Simulation summary

## AlGaMgS₃Se in Cm
rSCAN results
threshold energy for strong absorption (10 per micrometer): 3.819 eV
reflectivity R(λ = 589 nm): 17.21 %
589 nm refractive index: 2.418
extinction coefficient k at 589 nm: 0.000
193 nm refractive index: 2.757
extinction coefficient k at 193 nm: 1.613

## Al₆Ni₃Co₂Rh in Amm2, Ga on the Co site (Ga_Co) (site 2 of 2), 1 in every 4 substituted
PBEsol+DMFT results
largest long-lived d-shell local moment in the paramagnetic state: 0.405 Bohr magnetons
maximum short-time (τ = 0) d-shell moment: 1.389 Bohr magnetons

## ZnHgMg₂S₄ in P3m1, neutral F at an interstitial site (Fᵢ), cell size N_atoms = 32
DFT-HSE06 results
remark: doubtful
total spin magnetic moment of the cell: 0.000 Bohr magnetons
largest local magnetic moment (spin contribution): 0.000 Bohr magnetons

## SnAu₄ in I4/m
DFT-r2SCAN results
density of states within about 0.4 eV of the Fermi energy: 0.303 states/eV per atom

## TiS₂I₂ in C2/m, isolated sheet, layer count 2
HSE12s results
computed E_gap: 1.72 eV

## Cs₂HgI₄ (cesium tetraiodomercurate(II)) in P2₁, neutral Cs interstitial (Csᵢ), supercell size: 28 atoms, reference: pure elements
DFT-r2SCAN results
remark: doubtful: it includes the strain energy of another functional's geometry
ΔEf: -0.79 eV

## CuSbF₆ (copper(I) hexafluoroantimonate) in P-31c, Cd on the Cu site (Cd_Cu), 1 in every 6 substituted
DFT-r2SCAN results
density of states within about 0.4 eV of the Fermi energy: 0.151 states/eV per atom

## Mn₆Ge₂P(10-10) surface in P-62m, film thickness 16.4 Å
DFT-PBEsol results
WF: 4.63 eV

## Re₂Mo₂S₅Se₃ in Pm
r2SCAN+D3(BJ) results
volumetric mass density: 7.128 g/cm^3
average nearest-neighbor distance: 2.408 Å
a-axis lattice constant: 5.592 Å
unit cell dimension b: 3.181 Å
c-axis length: 12.59 Å
lattice angle β of the conventional cell: 90.37 degrees

## RhAgCo₆Ir₄ in Fmm2
PET-OMat-S (machine-learned potential) results
transverse wave speed cT in a polycrystalline solid: 2.675 km s⁻¹
ΘD (elastic): 375.5 K

## MnCaSrSe₃ in Cmcm
DFT-r2SCAN results
remark: not the ground state
largest local magnetic moment (spin contribution): 4.326 Bohr magnetons

## Tl₂GeS₃ in P-1, Bi on the Ge site (Bi_Ge), 1 in every 6 substituted
vdW-DF3-opt1 results
computed widest DOS gap near the Fermi level EF: 1.243 eV
computed HOMO-LUMO energy gap ΔEHL: 0.000 eV
experiment: undoped Tl2GeS3 (P-1): band gap 2.3 eV